Simulation summary

- Bi3O4F (space group P2/c): DFT (r2SCAN) average net Bader charge per Bi atom 1.93 e, average net Bader charge per O atom -1.24 e, average net Bader charge per F atom -0.84 e
- RbPaTe3 (space group P6_3/mmc): r2SCAN+rVV10 nearest-neighbour Pa–Te distance 3.01 Å, nearest-neighbour Rb–Te distance 3.99 Å
- RaSr2CoO5 (space group I4/mcm): r2SCAN+U electron density-of-states effective mass 7.0 m_0, effective density of states in the conduction band at 300 K 4.7e+20 per cm³, energy offset of the next same-spin conduction band 0.00 eV, hole effective mass mp* 1.1 m_0, density-of-states mass md* for holes 5.0 m_0, effective DOS Nv (T = 300 K) 2.8e+20 per cm³
- Ta4Ru5Sn (space group P4/mmm): DFT (r2SCAN) ΔEf -0.3 eV atom⁻¹